DFT results

According to a collision-limit estimate on r²SCAN-D4//PBE0-D3(BJ), the gas-phase reaction CuCp(C2H4) → CuCp + C2H4 (remark: not checked against measurements) has a log10 of an upper bound on the high-pressure rate constant in s⁻¹ (200 °C) of -7.2, a log10 of an upper bound on the high-pressure rate constant in s⁻¹ (300 °C) of -2.9 and a log10 of an upper bound on the high-pressure rate constant in s⁻¹ (400 °C) of 0.0.

At the ωB97M-V//ωB97X-D3(BJ) level, the gas-phase ligand exchange MoCp(CO)2(NO) + AlCl3 → MoCl(CO)2(NO) + AlCpCl2 (remark: not checked against measurements) shows a transition-state enthalpy at 298 K (relative to the separated reactants, singlet path, step 1 of 2) of 23.3 kJ/mol.

According to rev-vdW-DF2, the reaction of adsorbed MoNF₂ with adsorbed H to produce adsorbed MoNF and HF on the Mo/N-terminated (001) surface of β-Mo₂N (remark: this method missed its lab check) has an activation barrier from the separately adsorbed reactants of 1.78 eV.

At the PBE0-D3(BJ)//ωB97X-D3(BJ) level, the gas-phase dissociative ionization e⁻ + TeMe(NCO) → TeMe⁺ + NCO + 2 e⁻ (remark: not checked against measurements) shows a thermochemical threshold energy at 0 K of 10.89 eV.

At the r²SCAN+rVV10//rev-vdW-DF2 level, SiF₃CH₃ adsorbed on the (101̄2) facet of TaSi₂ with Si as the terminating layer (remark: the same calculation in rev-vdW-DF2 missed its lab check) shows an adsorption energy (negative if bound) of -0.34 eV and a formation energy (against CH4(g), SiH4(g), HF(g) and H2(g)) of -4.46 eV.

At the LAK on r²SCAN geometries level, an In atom (bonded to 6 O; 2.97 Å from the defect) at interstitial H (charge -1; as H on metal; nearest metals Ga at 1.8 Å, In at 2.0 Å, Ga at 2.9 Å, In at 2.9 Å and In at 3.0 Å) in InGaZnO₄ (amorphous) (remark: such values missed their lab check, which had only other elements; a learned potential made the glass; usually not the lowest form at this charge) shows a quadrupole coupling C_Q of ¹¹⁵In of -132 MHz.

At the a collision-limit estimate on ωB97M(2)//PBE0-D3(BJ) level, the gas-phase reaction BMe2(NMe2) → BMe2 + NMe2 (remark: not checked against measurements) shows a log10 of an upper bound on the high-pressure rate constant in s⁻¹ (200 °C) of -37.6, a log10 of an upper bound on the high-pressure rate constant in s⁻¹ (300 °C) of -27.5 and a log10 of an upper bound on the high-pressure rate constant in s⁻¹ (400 °C) of -20.4.

At the r²SCAN on r²SCAN+rVV10 geometries level, a C atom (bonded to H, O and 2 C) of intact adsorbed AlMe2(OiPr) on bare Si(100), with buckled dimers (p(2×2)) (coverage 0.85 per nm²) (remark: at best metastable, as a reacted form is lower; less sure, as electrons probably drifted into a level that the hole pulls down) shows a Bader charge of C (with the core hole, counting its charge) of -0.61 e and an adsorbate's gain of Bader electrons with the core hole (which overstates the charge transfer) of 0.21.

At the LDA level, polar orthorhombic (Pca21) Hf0.5Zr0.5O2 with Ce on 6.25% of the cation sites ((001) film at -3% biaxial strain, one quasi-random Hf15Zr15Ce2O64 cell, single domain, axis 1 the long one and 3 along the polarization as counted from fluorite) (remark: not checked against measurements) shows a piezoelectric constant e31 of -0.41 C/m², a piezoelectric constant e32 of -1.75 C/m², a piezoelectric constant e15 of 0.13 C/m² and a piezoelectric constant e24 of 0.97 C/m².

According to rev-vdW-DF2, Ir(Me-amd)(CO) adsorbed on Al/Ir-terminated IrAl(110) (Me-amd: N,N'-dimethylacetamidinate) (remark: this method missed its lab check) has a formation energy (against Ir(s), CH4(g), NH3(g), H2O(g) and H2(g)) of 4.70 eV.

According to rev-vdW-DF2, CCHCHCHCHC adsorbed on Ru/Si-terminated CsCl-type RuSi(110) (remark: this method missed its lab check) has a formation energy (against CH4(g) and H2(g)) of 7.50 eV.

According to RPBE + dilute-defect thermodynamics with r²SCAN vibrations, Pt(Al) in Al₃Pt₂ (P3̄m1) (site of multiplicity 2 and symmetry 3m.) (remark: not checked against measurements) has a log10 of the equilibrium concentration per lattice site at 400 °C (stoichiometric crystal) of -16.7, a log10 of the equilibrium concentration per lattice site at 400 °C (0.2 at.% excess Al) of -25.8 and a log10 of the equilibrium concentration per lattice site at 400 °C (0.2 at.% excess Pt) of -4.5.

According to r²SCAN+rVV10, pyridine adsorbed on aminated monoclinic HfO2(001), with 3.8 bridging NH2 and 3.8 bridging OH per nm² (coverage 0.95 per nm², intact) (remark: the surface is metastable, as it has a lower form) has a deformation energy of the surface of 0.24 eV, a deformation energy of the adsorbate of 0.02 eV, an interaction energy of the deformed adsorbate and surface of -1.16 eV and a nonlocal dispersion term of the adsorption energy of -0.34 eV.

At the LAK + Boltzmann transport with a constant mean free path level, Al₃Ru₄B₂ (P4/mmm) (r2SCAN structure) (remark: the same calculation in r2SCAN missed its lab check; the mean Hall coefficient's sign depends on the scattering that is assumed; so anisotropic that a polycrystal's value can lie far from the mean) shows an ordinary weak-field Hall coefficient at 295 K (negative if electron-like) (field along a) of 3.24 ×10⁻¹⁰ m³/C, an ordinary weak-field Hall coefficient at 295 K (negative if electron-like) (field along c) of -8.63 ×10⁻¹⁰ m³/C and an ordinary weak-field Hall coefficient at 295 K (negative if electron-like) (averaged over directions) of -0.718 ×10⁻¹⁰ m³/C.

According to r²SCAN+rVV10, N_Se defect in a free-standing 2H-MoSe₂ monolayer (remark: a lower bound, as the guest's own compounds aren't counted; not checked against measurements) has a formation energy when neutral (Mo-rich, with N from N2 gas) of 0.44 eV and a formation energy when neutral (Se-rich, with N from N2 gas) of 1.46 eV.

According to transition-state theory on r²SCAN+rVV10, MoOCl4 adsorbed on amorphous SiO₂ with 4.1×10¹⁴ OH/cm² (1.45 nm² cell, gas at 10 Pa) (remark: not checked against measurements; one patch of a glass that a learned potential made; the slab has a lower form) has a log10 of the equilibrium fractional coverage by the intact molecule, ignoring reactions (250 °C) of -5.0.

According to scalar-relativistic r²SCAN, an isolated neutral Co–Pb atom pair (lowest electronic state found, relative to the separate atoms) (remark: not checked against measurements; r2SCAN's free Co atom has a configuration that isn't the lowest in CCSD(T); lacks spin-orbit coupling, which matters here) has an interaction energy (1 Å apart) of 189.3 eV, an interaction energy (1.1 Å apart) of 121.5 eV, an interaction energy (1.2 Å apart) of 78.14 eV, an interaction energy (1.3 Å apart) of 50.04 eV, an interaction energy (1.4 Å apart) of 31.99 eV and an interaction energy (1.5 Å apart) of 20.06 eV.

According to RPBE//rev-vdW-DF2, an adlayer of atomic N on Ni/Si-terminated NiSi(010) (axes b < a < c) (1.16 nm² cell) (remark: not checked against measurements; the surface itself rearranges) has a mean formation energy per adsorbate (8.7 per nm², against N2(g)) of -0.32 eV, a mean formation energy per adsorbate (10.4 per nm², against N2(g)) of -0.15 eV, a mean formation energy per adsorbate (12.1 per nm², against N2(g)) of -0.06 eV and a mean formation energy per adsorbate (13.9 per nm², against N2(g)) of 0.07 eV.

At the PBEsol + transition-state theory with r²SCAN vibrations level, yttrium monosilicide (YSi) (Cmcm) (0.2 at.% excess Si) (remark: the same calculation in r2SCAN missed its lab check on diffusion in compounds; a lower path may exist) shows a Arrhenius activation energy at 300 °C of the net-transport (not tracer) diffusivity of Y (along b) of 2.38 eV, a log10 of the net-transport (not tracer) diffusivity of Y in cm²/s at 100 °C (along b) of -37.3, a log10 of the net-transport (not tracer) diffusivity of Y in cm²/s at 300 °C (along b) of -26.1 and a log10 of the net-transport (not tracer) diffusivity of Y in cm²/s at 400 °C (along b) of -22.9.

At the transition-state theory on HSE06-D3(BJ)//r²SCAN+rVV10 level, the reaction Al(CH3)3(g) → Al(CH3)2* + CH3* (dissociative adsorption; Al(CH3)2 goes to the P atom and CH3 to the In atom) at two bonded surface atoms (bare In and bare P) on clean InP(110) (1.47 nm² cell) (remark: r2SCAN+rVV10 missed its lab check on barriers) shows a log10 of the rate constant of crossing the barrier in s⁻¹ (from the adsorbed state, 400 °C) of 10.4, a log10 of the rate constant of crossing the barrier in s⁻¹ (from the adsorbed state, 550 °C) of 11.0 and a log10 of the rate constant of crossing the barrier in s⁻¹ (from the adsorbed state, 700 °C) of 11.4.

According to PBE0-D3(BJ) on r²SCAN+rVV10 geometries, one He atom in hydrogen-containing amorphous carbon (36 at.% H, cell formula C₉₆H₅₄) (at one cell's lowest site, centred 2.48 Å from the nearest atom of the undisturbed glass, closest contact He to H 2.50 Å) (remark: not checked against measurements; the glass is a bond-switching model) has a solution energy (from the free gas, negative if bound) of -0.02 eV.

According to r²SCAN-D4/SMD//B3LYP-D4, the aqueous cleavage of the Si-O bond of Si(C2H5)(OH)2-OSiH3 (a cluster model of a low-k film or a silane's monolayer) by HF (3 further explicit waters, etchant at 1 mol/L, associative path) (remark: this method missed its lab check; in ωB97M-V/SMD it lies below a neighboring minimum, so is no barrier from that side) has a Gibbs energy of the first transition state relative to the separated reactants (Si-F forms and H transfer, 25 °C) of 59.1 kJ/mol, a Gibbs energy of the second transition state relative to the separated reactants (H transfer, 25 °C) of 45.2 kJ/mol and a Gibbs energy of the third transition state relative to the separated reactants (Si-O breaks, 25 °C) of 48.0 kJ/mol.

At the rev-vdW-DF2 level, Mo(CH3C(CH2)(CH3)N)((CH3)3CN)(N(CH3)2)2 adsorbed on Mo(321) (remark: some starts fell apart, so it may be short-lived) shows a shortest bond from adsorbate Mo to surface Mo of 2.81 Å, a shortest bond from adsorbate C to surface Mo of 2.37 Å, a shortest bond from adsorbate N to surface Mo of 1.95 Å, a shortest bond from adsorbate H to surface Mo of 2.16 Å, a longest C-C bond length within the adsorbate of 1.56 Å and a longest Mo-N bond length within the adsorbate of 2.27 Å.

At the HISS + transition-state theory with r²SCAN prefactors level, a V_O filled by two H in amorphous In-Ga-O, In:Ga = 3:1 (mean over sites) (remark: a learned potential made the glass; not checked against measurements; only 4 of 8 sites gave a value; a larger cell would probably lower r2SCAN's barrier at most sites) shows a log10 of the lowest-barrier hop's rate per second (charge 0, from two H on metals to H2, at 100 °C) of -5.7, a log10 of the lowest-barrier hop's rate per second (charge 0, from two H on metals to H2, at 250 °C) of -0.2 and a log10 of the lowest-barrier hop's rate per second (charge 0, from two H on metals to H2, at 400 °C) of 2.9.

At the HISS level, self-trapped holes (a peroxide at charge +2) in amorphous Ga-Zn oxide (Ga:Zn = 5:1) (on atoms within a few Å of an O site at the top of the valence band, originally bonded to Ga at 1.86 Å, Zn at 1.96 Å, Zn at 1.97 Å, Ga at 2.14 Å) (remark: a learned potential made the glass; not checked against measurements, and a related check on crystals missed; a single hole may be bound too weakly; one site in one model) shows a transition level below conduction band (+2/+1) of 2.66 eV, a transition level below conduction band (+1/0) of 3.09 eV, a transition level above valence band (+2/+1) of 1.68 eV and a transition level above valence band (+1/0) of 1.26 eV.

According to r²SCAN+rVV10, the reaction Al-O + H2O → Al-OH + H-O of one molecule with one Al-O bond in amorphous phase of Zr₂Al₂O₇ (at one 1.81 Å bond picked as typical, with the attacked Al bonded to 5 O, and the leaving O to 1 Al and 2 Zr at angles of 112° and 133° to the bond, in the product) (remark: a learned potential made the glass; other bonds change too; the attacked bond doesn't fully break) has a distance from the attacked Al to the leaving O of 1.86 Å, a distance from the attacked Al to the molecule's O of 1.96 Å, a distance from the molecule's O to the transferred H of 2.18 Å and a distance from the leaving O to the transferred H of 0.99 Å.

According to transition-state theory on optB88-vdW//r²SCAN+rVV10, the reaction Hacac → acac* + H* (by O-H scission; Hacac = acetylacetone (enol)) on amorphous Al₂O₃ with 7.2×10¹⁴ OH/cm² (1.11 nm² cell, gas at 10 Pa) (remark: r2SCAN+rVV10 missed its lab check on sticking probabilities; a lower path may exist; one patch of a glass that a learned potential made; the product can fall back, so it assumes a further step that takes 1 s; the slab has a lower form; with estimated vibrations) has a log10 of the net rate per site in s⁻¹, ignoring competing reactions (150 °C) of -3.1, a log10 of the net rate per site in s⁻¹, ignoring competing reactions (250 °C) of -3.5, a log10 of the net rate per site in s⁻¹, ignoring competing reactions (350 °C) of -5.3 and a log10 of the net rate per site in s⁻¹, ignoring competing reactions (450 °C) of -6.6.

According to one-shot HSE06 on r²SCAN+rVV10 orbitals and geometries, a free-standing (010) film of 6 cation layers cut from polar orthorhombic (Pca21) Hf0.5Zr0.5O2 (polar axis c, Hf and Zr in alternate planes, with 2 × (O replaced by NH) on each face per 27 Å² cell) (remark: not checked against measurements; sensitive to the arrangement of H) has a change in ionisation energy from the bare film (from the bulk band edge, mean of both faces) of -1.51 eV.

At the detailed balance with unit sticking on rev-vdW-DF2 level, atomic Cl adsorbed on Si-terminated IrSi(011) (axes b < a < c) (remark: this method missed its lab check on binding energies) shows a log10 of the desorption rate constant in s⁻¹ (200 °C) of -24.2, a log10 of the desorption rate constant in s⁻¹ (300 °C) of -17.6 and a log10 of the desorption rate constant in s⁻¹ (400 °C) of -12.9.

At the dielectric-dependent range-separated hybrid r²SCAN level, Se-site substitutional O₂ in a single layer of GaSe in vacuum (remark: a charge is only barely stable) shows a most stable charge with Fermi level in mid gap of 0.00 e, a highest stable charge of 0.00 e and a lowest stable charge of -2 e.

According to RPBE//rev-vdW-DF2, the decomposition of adsorbed SiClN(C(CH₃)(NCH(CH₃)₂))(CH(CH₃)₂) to adsorbed SiN(C(CH₃)(NCH(CH₃)₂))(CH(CH₃)₂) and an adsorbed chlorine atom on the silicon-terminated (111) surface of CoSi₂ (remark: not checked against measurements) has a reaction energy (each species adsorbed separately) of -0.48 eV.

At the RPBE on rescaled r²SCAN geometries level, a freestanding [100]-oriented nanowire, 0.56 nm in diameter, of moly disilicide (MoSi₂) (I4/mmm) (6 atoms per repeat, as Mo2Si4) (remark: this method missed its lab check on elements' work functions; partly reconstructed from the ideal cut; counted from a Fermi level inside its gap) shows a work function of 4.17 eV.